We ran r2SCAN+rVV10, harmonic on CdInTeI (R3m) and found that its lowest optical phonon at Γ (negative if imaginary) by r2SCAN is 26 cm⁻¹, its highest phonon at Γ without the LO shift by r2SCAN is 134 cm⁻¹, its lowest phonon among the waves that double the cell (negative if imaginary) by r2SCAN is -13 cm⁻¹, its most imaginary phonon (negative, or 0 if there is none) by r2SCAN is -13 cm⁻¹ and its top of the phonon spectrum by r2SCAN is 153 cm⁻¹.
We ran r2SCAN meta-GGA on Lu3Fe2Si3 (Cmcm) and found that its bulk modulus is 103 GPa.